First-principles data

We ran r2SCAN+rVV10//rev-vdW-DF2 on the elementary step SiH₂I₂* → SiHI₂* + H* on Mo₃Si(110) (Si termination) with PF₃ pre-adsorbed at 3.7 per nm² (1.35 nm² of surface per periodic cell) (remark: the same calculation in rev-vdW-DF2 missed its lab check on clean surfaces' barriers; the layer rearranges into a higher form than its reference, and a lower one may exist; an adsorbed state may be short-lived; the saddle is mainly another motion than the bond's breaking) and found that its ETS − E(separately adsorbed products) is 0.33 eV. When HCOOH* → HCO* + OH* on Mo(321) precovered with 10.8 F atoms/nm² (1.11 nm² of surface per periodic cell) is calculated with RPBE//rev-vdW-DF2 (remark: the layer rearranges into a higher form than its reference, and a lower one may exist), the ETS − E(separately adsorbed products) is 1.45 eV. When cleavage of Si₃H₈* into SiH₃SiHSiH₃* and H* on NiSi(111) with Ni/Si termination and 1.9 preadsorbed Cp per nm² (1.54 nm² of surface per periodic cell) is calculated with RPBE//rev-vdW-DF2 (remark: the saddle has no imaginary mode on a rigid slab; getting through the layer probably has a higher barrier), the ETS − E(separately adsorbed products) is 1.63 eV and the apparent activation energy relative to the gas-phase reactant is 0.61 eV. We ran rev-vdW-DF2 on SiH₂Cl₂* → SiH₂Cl* + Cl* on Si-terminated tetragonal WSi₂(112) with 14.5 preadsorbed Si atoms/nm² (1.24 nm² of surface per periodic cell) (remark: this method missed its lab check on clean surfaces' barriers; the surface itself rearranges; the layer rearranges into a lower form than its reference; the search may have missed a lower arrangement of the layer) and found that its ETS − E(separately adsorbed products) is 1.83 eV. We ran RPBE//rev-vdW-DF2 on the reaction CH3CH2OH* + O* → CH3CH2O* + OH* on Ru(0001) precovered with 9.8 O per nm² (1.02 nm² cell) and found that its ETS − E(separately adsorbed products) is 0.11 eV and its change in apparent activation energy relative to the clean surface, both measured from the gas phase is 0.63 eV. We ran RPBE//rev-vdW-DF2 on the reaction H2* → 2 H* on Co/Si-terminated CoSi(100) precovered with 8.5 Cl per nm² (1.17 nm² cell) (remark: the surface itself rearranges) and found that its ETS − E(separately adsorbed products) is 0.33 eV and its change in apparent activation energy relative to the clean surface, both measured from the gas phase is 0.39 eV. When SiH₂I₂* → SiH₂I* + I* on Si-terminated TaSi₂(101̄2) with 11.8 Si/nm² preadsorbed (1.53 nm² of surface per periodic cell) is calculated with RPBE//rev-vdW-DF2, the ETS − E(separately adsorbed products) is 1.98 eV and the apparent activation energy relative to the gas-phase reactant is 0.96 eV. When the breakup of surface-bound CH₃OH into adsorbed CH₃ and OH fragments on the (211) face of rhodium already carrying 9.4 CO per square nanometer (1.07 nm² of surface per periodic cell) is calculated with RPBE//rev-vdW-DF2 (remark: the layer rearranges into a higher form than its reference, and a lower one may exist), the ETS − E(separately adsorbed products) is 1.53 eV. When the dissociation Si₂H₆* → SiH₃SiH₂* + H* on the mixed Ru/Si-terminated RuSi(110) surface (CsCl structure) precovered with 6.2 CO per nm² (0.97 nm² of surface per periodic cell) is calculated with r2SCAN+rVV10//rev-vdW-DF2 (remark: the same calculation in rev-vdW-DF2 missed its lab check on clean surfaces' barriers; the saddle has no imaginary mode on a rigid slab), the ETS − E(separately adsorbed products) is 1.13 eV. We ran rev-vdW-DF2 on the dissociation of adsorbed AlH(CH₃)₂ into adsorbed AlH(CH₃) and CH₃ on mixed Al/Co-terminated CoAl(110) precovered with 14.3 aluminum atoms per nm² (0.91 nm² of surface per periodic cell) (remark: this method missed its lab check on clean surfaces' barriers) and found that its ETS − E(separately adsorbed products) is 0.40 eV and its apparent activation energy relative to the gas-phase reactant is -1.61 eV. We ran r2SCAN+rVV10//rev-vdW-DF2 on Si₃H₈* → SiH₃SiH₂SiH₂* + H* on Br-precovered, Si-terminated tetragonal MoSi₂(112) (6.5 Br/nm²) (1.24 nm² of surface per periodic cell) (remark: the same calculation in rev-vdW-DF2 missed its lab check on clean surfaces' barriers; the surface itself rearranges; the layer rearranges into a higher form than its reference, and a lower one may exist; the layer has a lower arrangement that the search missed) and found that its ETS − E(separately adsorbed products) is 1.19 eV. We ran rev-vdW-DF2 on Si₃H₈* → SiH₃SiHSiH₃* + H* on Si-terminated PtSi(011) (b < a < c) with 5.1 F nm⁻² preadsorbed (1.58 nm² of surface per periodic cell) (remark: this method missed its lab check on clean surfaces' barriers) and found that its ETS − E(separately adsorbed products) is 0.35 eV. When the reaction CCHCHCHCHC* → CCHCHCHCC* + H* on Ir(111) precovered with 3.9 N per nm² (1.03 nm² cell) is calculated with optB88-vdW//rev-vdW-DF2 (remark: the same calculation in rev-vdW-DF2 missed its lab check on clean surfaces' barriers), the ETS − E(separately adsorbed products) is 1.18 eV and the change in apparent activation energy relative to the clean surface, both measured from the gas phase is 1.00 eV.